{"formula": "C", "sg": "Fd-3m", "case": "As on C's site next to Be on C's site, charge 0, spin 1/2, about C3v symmetry, nucleus: Be with 3 C at 1.62 Å and 1 As at 1.89 Å, part of the defect, 1.89 Å from the atom with the most spin", "xc": "DD-PBE0 on HSE06 geometries", "isotropic ⁹Be HFCC a_iso [MHz]": -53.0, "axial component b of the beryllium-9 hyperfine tensor (A∥ = A_iso + 2b) [MHz]": -1.45, "quadrupole interaction constant eQV_zz/h for ⁹Be [MHz]": 2.17, "spin density integrated over the atom's Voronoi cell [electrons]": 0.128}